Calculated properties

revPBE+D3(BJ) predicts that tetragonal In4GaAs2P3 in I-4m2 has a computed band gap E_g of 0.2 eV.
GGA-PBEsol gives rhombohedral Zn2InAl3O8 in R-3m a computed band gap E_g of 2.8 eV.
GW (G0W0 from PBE) gives trigonal Mg2ZnO3 in P-3m1 (+1.5% equibiaxial strain in (0001)) a computed band gap E_g of 4.9 eV.
HSE06@PBE gives orthorhombic InGa2P2As in Imm2 (+2.4% strain along [100], no Poisson relaxation) a computed band gap E_g of 1.4 eV.
optB86b-vdW predicts that VSeS in P-6m2 has a computed band gap E_g of 0.0 eV.
Experimentally, PbS (Fm-3m) has a band gap of 0.41 eV (bulk). r²SCAN gives B1 PbS a computed band gap E_g of 0.7 eV.
HSE06 gives Ba3SrCo4O12 in Pm (no spin) a computed band gap E_g of 0.0 eV.
GGA-PBEsol gives tetragonal CsKAgSbCl6 in P4_2/mmc a computed band gap E_g of 0.0 eV.